Calculated properties

Task: estimate the PBEsol+D3(BJ) result for Al8P5Bi2As in Pm (remark: doubtful: it includes the strain energy of another functional's geometry).
Answer: E_mix (ref. Al8P5As3 and Al8P5Bi3, both Pm) 9.770 meV atom⁻¹

Task: estimate the PBEsol+D3(BJ) result for Al8P5BiAs2 in Pm (remark: doubtful: it includes the strain energy of another functional's geometry).
Answer: E_mix (ref. Al8P5As3 and Al8P5Bi3, both Pm) 8.343 meV atom⁻¹